DFT results

Crystal & Space group & Case & Functional & Remark & Result \\
\hline
N_O near the a-HfO$_2$/a-InGa$_3$Zn$_2$O$_8$ interface & - & mixed Ga/Hf coordination (2 Ga, 1 Hf), 1.5 Å inside a-InGa$_3$Zn$_2$O$_8$ from interface 1 & r²SCAN & one site in one model; one charge is only metastable; the glass itself may hold the carrier; a nearby site is lower; a lower state of another sort isn't counted; includes a wider rearrangement of the stack; not converged with the cell's size; an unsure charge correction; the same calculation in HSE06 missed its lab check & thermodynamic charge-state transition energy (+3/+2) measured from the valence band top of amorphous InGa$_3$Zn$_2$O$_8$ 1.91 eV \\
Si$_{0.5}$Ge$_{0.5}$(100) passivated with OH on the Si end and H on the Ge end of every dimer, switching sides from one dimer to the next in the row & - & N atom (in C11H24N3Zr; bonded to H, 2 C and Zr) of reacted ZrCp(NMe2)3 (turned into C11H24N3Zr (with H from the slab, on O)), coverage 0.82 × 10¹⁴ cm⁻² & r²SCAN+rVV10 & one random arrangement of the alloy; other products may be lower & N–H bond length 1.02 angstrom; N–C bond length 1.47 angstrom; N–Zr bond length 2.43 angstrom; Δz above the uppermost heavy atom of the adsorbate-free surface 1.9 angstrom \\
additional B adatom on Ir(211) already carrying 3.7 B atoms/nm² & - & cell cross-section 1.09 nm^2 & rev-vdW-DF2 & - & shortest B-Ir distance (adsorbate B, surface Ir) 2.07 angstrom \\
bare monoclinic ZrO2(-111) & - & surface Zr atom (bonded to 6 O, and to N of the adsorbate; 1.1 Å below the adsorbate-free surface's top heavy atom; one of 4 alike) beside the adsorbed product of the step Hf(NMe2)3* → Hf(NMe2)2* + NMe2* (earlier: Hf(NMe2)4 dissociates at its bond to NMe2), coverage 0.75 per nm² & r²SCAN ΔSCF on r²SCAN+rVV10 geometries & its lab check passed, but had no case like this; the product may have lower forms; less sure for a transition metal in a compound & Zr 3d5/2 binding energy shift relative to the substrate peak -0.14 eV; initial-state term of ΔE$_B$(Zr 3d5/2) relative to the substrate line -0.06 eV; final-state (screening) contribution to the Zr 3d5/2 binding energy shift from the substrate line -0.08 eV \\
ordered Ga$_{0.125}$Al$_{0.875}$N & Cm & cerium atom occupying an aluminum lattice site, atomically ordered alloy, substitution at the 4b Wyckoff site, 4 neighbouring N atoms, average site–N distance 1.89 Å & DD-RSH-CAM & not checked against measurements & E$_{ZPL}$ (hole capture, initial charge 0) 3.22 eV; Franck–Condon relaxation energy on hole trapping by the 0 charge state 0.87 eV; ⟨ħω⟩ (h⁺ capture, initial q = 0) 83 meV; lower limit of the Huang-Rhys parameter for hole capture at q = 0 10.4; classical NMP hole-capture barrier (initial charge state 0) 1.60 eV; vertical emission energy for radiative hole capture by the 0 state 2.35 eV \\
germanium (100)-(2×1) surface whose dimers each carry one OH and one H, with OH always on the same side of the row & - & etch step (*Ge)2(*GeH)Ge(OH) + HF(g) → (*Ge)2(*GeH)GeF + H2O(g) (HF replacing OH), reacting Ge with initial Ge–O 1.80 Å and Ge–Ge 2.44, 2.45, 2.52 Å, 1.80 Å bond cleaved, 1.28 nm² supercell & r²SCAN+rVV10 & - & final-state length of the newly formed Ge–F bond 1.77 angstrom \\
HfO2 & Pca21 & Al on Hf's site next to a vacancy of O, charge +2, spin 1/2, on the O site with 4 Hf at a mean 2.18 Å, about C1 symmetry, nucleus: Hf with 6 O at 2.00 to 2.20 Å, 3.24 Å from the atom with the most spin & HSE06 & the electron may be partly the host's own & net unpaired spin inside the atomic Voronoi polyhedron -0.004 electrons; d-orbital spin population in the atom's PAW sphere -0.003 electrons \\
a-HfO$_2$ on monolayer WS$_2$ & - & O atom (bonded to 2 Hf at 1.97 to 1.98 Å with an angle of 102°; 0.0 Å from the defect's centre; 1.2 Å into the amorphous HfO2 from the interface) at an O dangling bond (backed by two Hf) (charge -1; 1.2 Å into the amorphous HfO2 from the interface) in a stack & PBEsol ΔSCF on HSE06+D3(BJ) geometries & atoms' shifts narrowly missed their lab check; one small model of the interface & ΔBE(O 1s) vs. the interior mean of defect-free amorphous HfO$_2$ -1.50 eV; initial-state contribution to the O 1s core-level shift relative to the mean line position inside defect-free amorphous HfO$_2$ -1.26 eV; O 1s final-state shift, referenced to the mean peak position in the interior of the pristine amorphous HfO$_2$ -0.24 eV \\